Computed values

1. α-cristobalite SiO₂(101) slab bearing 4.9 single silanols (≡Si-OH) per square nanometer of surface, band of the C-H stretch of CH bonded to two C and Ru (5 modes per cell) at the reacting site before the step O-Ru(C5H5)* + H2O → O-Ru(OH)* + CpH (earlier: RuCp2 binds at O-H and loses Cp as CpH), in-plane cell area of 1.6 nm²: r2SCAN+rVV10 (remark: such values missed their lab check in r2SCAN+rVV10) minimum harmonic wavenumber among the band's modes 3195 cm^-1, harmonic frequency ω of the band's highest-frequency mode 3223 cm^-1